Formula	System	Method	Remark	Ru 3d5/2 chemical shift referenced to the substrate's own Ru 3d5/2 line [eV]
pristine RuAl (110) facet	surface Ru atom (bonded to 6 Al and 4 Ru, and to N of the adsorbate; 0.1 Å above the adsorbate-free surface's top heavy atom; one of 2 alike) beside intact adsorbed benzotriazole, coverage 1.00 × 10¹⁴ cm⁻²	RPBE ΔSCF on r²SCAN+rVV10 geometries	its lab check passed, but had no case like this	0.15